When the aqueous oxidation of the Si-H bond of Si(SiH3)3-H (a cluster model of silicon) by H2O2 (2 further explicit waters, etchant at 1 mol/L, multistep oxidation) is calculated with ωB97M-V/C-PCM//B3LYP-D4 (remark: this method missed its lab check), the ΔG of the reactant complex vs. separated reactants (25 °C) is 34.1 kJ mol⁻¹, the G(TS1) − G(separated reactants) for Si–O formation at 25 °C is 133.3 kJ mol⁻¹, the free energy ΔG of the reaction intermediate referenced to infinitely separated reactants (adduct, 25 °C) is 126.9 kJ mol⁻¹, the Gibbs free energy of TS2 (H–O bond formation, Si–H and O–O bond cleavage) relative to the separated reactants at 25 °C is 145.4 kJ mol⁻¹ and the Gibbs free energy of the product complex relative to the separated reactants at 25 °C is -379.9 kJ mol⁻¹.
When the reaction of aqueous HF with SiH(SiH₃)₂-H (a cluster model of silicon) that breaks the Si-H bond (1 further explicit water, etchant at 1 mol/L, direct path with no adduct) is calculated with r²SCAN-D4/SMD//B3LYP-D4 (remark: this method missed its lab check), the ΔG of the reactant complex vs. separated reactants (25 °C) is 27.3 kJ mol⁻¹, the Gibbs free energy of activation for Si–F bond formation, Si–H bond cleavage and H transfer at 25 °C relative to the separated reactants is 132.8 kJ mol⁻¹ and the Gibbs free energy of the product complex relative to the separated reactants at 25 °C is -32.9 kJ mol⁻¹.
When the aqueous cleavage of the In-O bond of InCl2(H2O)-OIn(OH)2(H2O) (a cluster model of In2O3) by HCl (3 further explicit waters, etchant at 1 mol/L, its parts already together, a path on which the metal first binds the new group) is calculated with LC-ωPBE-D3(BJ)/SMD//B3LYP-D4 (remark: this method missed its lab check; includes the metal's uptake of water; the metal may hold too few waters; forms with a further bridge, which can be much lower, were left out), the ΔG of the reactant complex vs. separated reactants (25 °C) is -69.0 kJ mol⁻¹, the G(TS1) − G(separated reactants) for In–Cl formation at 25 °C is -58.9 kJ mol⁻¹, the Gibbs energy with respect to the infinitely separated reactants of the intermediate with the bond intact and a new group other than water coordinated to the metal at 25 °C is -93.2 kJ mol⁻¹, the G(TS2) − G(separated reactants) for the In–O bond-breaking step at 25 °C is -54.2 kJ mol⁻¹ and the Gibbs free energy of the product complex relative to the separated reactants at 25 °C is -62.6 kJ mol⁻¹.
We ran DLPNO-CCSD(T)/CBS//B3LYP-D4 plus ωB97M-V/SMD solvation on the aqueous cleavage of the Si-O bond of Si(OH)3-OH by water (helped by F⁻) (3 further explicit waters, etchant at 1 mol/L, associative path) (remark: this method missed its lab check) and found that its ΔG of the reactant complex vs. separated reactants (25 °C) is 9.7 kJ mol⁻¹, its Gibbs free energy of the first transition state (Si-O bond formation and 2 H transfers) relative to the separated reactants at 25 °C is 90.8 kJ mol⁻¹, its relative free energy ΔG of the adduct IM1 at 25 °C (separated reactants taken as zero) is 63.6 kJ mol⁻¹, its Gibbs free energy of TS2 (2 H transfers) relative to the separated reactants at 25 °C is 82.1 kJ mol⁻¹, its free energy of intermediate 2 (an adduct) with respect to the isolated reactants at 25 °C is 62.7 kJ mol⁻¹ and its Gibbs energy ΔG of the Si–O bond-breaking transition state TS3 at 25 °C referenced to infinitely separated reactants is 66.5 kJ mol⁻¹.